DFT results

At the PBE+rVV10L level, Sc₂PBrCl₂ in P4/mmm, No. 123 (remark: doubtful: it includes the strain energy of another functional's geometry) shows an energy of mixing from Sc2PBr3 and Sc2PCl3 in the P4/mmm structure of 23.54 meV/atom.